DFT results

## Si(100)-(2×1) with every dimer capped by one OH and one H, the OH groups aligned on one side of the row, Ti atom (bonded to 4 O, and to O of the surface) of intact adsorbed Ti(OMe)4, coverage 0.85 per nm²
r2SCAN ΔSCF on r2SCAN+rVV10 geometries results
remark: not checked against measurements; the surface is metastable, as it has a lower form; at best metastable, as a reacted form is lower; less sure for a transition metal in a compound
initial-state part of the Ti 2p3/2 shift (relative to Ti bonded to 4 O in gaseous Ti(OMe)4): 0.50 eV

## bare wurtzite ZnO(10$\bar{1}$0) surface, Ti atom (in C9H21O3Ti; bonded to 3 O, and to 2 O and Zn of the surface) of the adsorbed product of the step Ti(OiPr)4 → Ti(OiPr)3* + OiPr*, coverage 0.75 per nm²
r2SCAN ΔSCF on r2SCAN+rVV10 geometries results
remark: not checked against measurements; the product may have lower forms; less sure for a transition metal in a compound
initial-state part of the Ti 2p3/2 shift (relative to Ti bonded to 4 O in gaseous Ti(OiPr)4): 2.27 eV

## hydroxylated β-Ga$_2$O$_3$(010) (5.8 terminal OH/nm², 5.8 bridging OH/nm²), Ti atom (in Cl3Ti; bonded to 3 Cl, and to 3 O of the surface) of the adsorbed product of the step O-H* + TiCl4 → O-TiCl3* + HCl, coverage 0.73 per nm²
r2SCAN ΔSCF on r2SCAN+rVV10 geometries results
remark: not checked against measurements; the product may have lower forms; less sure for a transition metal in a compound
Ti 2p3/2 CLS in the initial-state approximation, relative to Ti bonded to 4 Cl in an isolated TiCl$_4$ molecule: -0.08 eV